Computed values

Calculations on the (010) surface of CrSiF6 (space group P-1) (ending in F over 2 F, from the bulk band edges) with r2SCAN+U yield an IP of 6.27 eV.

With r²SCAN, we obtain for the (010) surface of Gd3NbO7 (space group P-1) (ending in half a plane of O over 2 O, 2 Gd, 2 Gd, 2 O, 2 O and 2 O, from the bulk band edges) an IP of 5.74 eV.

Calculations on the (001) surface of Hf7ZrO16 (space group P-1) (ending in 2 O over HfZr, from the bulk band edges) with HSE yield an IP of 7.58 eV.

With r2SCAN+rVV10, we obtain for the (010) surface of HgCdS2 (space group Pmn21) (ending in half a plane of HgS over CdS, from the bulk band edges) an IP of 6.46 eV.

With r2SCAN+rVV10, we obtain for the (001) surface of MgCdSe2 (space group P-4m2) (ending in half a plane of Cd over Se, from the bulk band edges) an IP of 6.10 eV.

With HSE, we obtain for the (110) surface of Be2Ge2As3P (space group C2) (ending in half a plane of As over Be, As and Ge, from the bulk band edges) an IP of 4.79 eV.

Calculations on the (001) surface of AgMoO$_2$(PO$_4$) (space group P2$_1$/c) (terminated by Ag (out of AgO$_2$) over a half layer of O, O, 2 O (out of AgO$_2$) and AgMo$_2$OP, from the bulk band edges) with r²SCAN yield an IP of 6.66 eV.

Calculations on the (001) surface of InSb2S4Cl (space group C2/m) (ending in SbS over S, from the bulk band edges) with r2SCAN+rVV10 yield an IP of 5.54 eV.

With HSE, we obtain for the (013) Ba$_4$TeSe$_2$S surface (space group Imma) (terminated by a half layer of Ba over Te$_2$SeS, from the bulk band edges) an IP of 4.25 eV.

With r²SCAN, we obtain for the (101) Zn$_2$TiO$_4$ surface (space group Imma) (terminated by a half layer of Zn over Zn and 4 O, from the bulk band edges) an IP of 4.81 eV.

With r²SCAN, we obtain for the (132) ZnBe$_2$S$_3$ surface (space group Fdd2) (terminated by ZnBe$_2$S$_3$ over ZnBe$_2$S$_3$, from the bulk band edges) an IP of 6.56 eV.

With r²SCAN, we obtain for the (101) LaMnSbO surface (space group P4/nmm) (terminated by La over MnO, from the bulk band edges) an IP of 2.93 eV.